ωB97M-V/SMD//B3LYP-D4 with no outer waters gives the water-solvated [NbOBr(OH)2(H2O)2] complex (distorted octahedral, S = 0) a Wiberg bond order from Nb to Br of 0.57, a Wiberg bond order from Nb to oxo of 1.89, a lowest Wiberg bond order from Nb to hydroxide of 0.84, a highest Wiberg bond order from Nb to hydroxide of 0.92, a lowest Wiberg bond order from Nb to water of 0.18 and a highest Wiberg bond order from Nb to water of 0.28.